Task: estimate the DFT (r2SCAN) result for ordered Ba0.25Sr2.75AlO4F [P422, tetragonal].
Answer: total (electronic + ionic) dielectric constant 16.5

Task: estimate the DFT (r2SCAN) result for Cs2In2Te6O16 [P-1, triclinic].
Answer: total (electronic + ionic) dielectric constant 9.4